Task: estimate the r2SCAN+rVV10 result for TlPb2Cl5 in P21/c.
Answer: ω_max 226 cm-1, maximum longitudinal phonon frequency at the Gamma point 226 cm-1, mean vibrational frequency 106 cm-1, ΘD from the first moment of the phonon DOS 202 K, largest frequency gap in the phonon band structure 0 cm-1 and zero-point vibrational energy (ZPVE) 19.6 meV atom⁻¹

Task: estimate the r2SCAN meta-GGA result for CuHg2BSe4 in I-4 (remark: may be too low, without LO-TO splitting).
Answer: ω_max 555 cm-1

Q: What does r2SCAN+rVV10 give for Cs3TaSe4 in Pnma?
A: The ω_max is 297 cm-1, the maximum longitudinal phonon frequency at the Gamma point is 297 cm-1, the mean vibrational frequency is 103 cm-1, the ΘD from the first moment of the phonon DOS is 198 K, the largest frequency gap in the phonon band structure is 143 cm-1 and the zero-point vibrational energy (ZPVE) is 19.2 meV atom⁻¹.

Task: estimate the r2SCAN meta-GGA result for VFe4AlSi2 in R-3m, #166.
Answer: ω_max 484 cm-1, maximum longitudinal phonon frequency at the Gamma point 455 cm-1, mean vibrational frequency 309 cm-1, ΘD from the first moment of the phonon DOS 593 K, largest frequency gap in the phonon band structure 0 cm-1 and zero-point vibrational energy (ZPVE) 57.5 meV atom⁻¹